Calculated properties

1. pyrochlore In2Ru2O7: r2SCAN B0 211 GPa